First-principles data

- La2NiZn3 in Pmm2, Cd substituting for Zn (next to 1 Ni and 2 Zn), 1 in 12: AM05 electronic density of states near the Fermi level (within about 0.4 eV) 0.853 states/eV per atom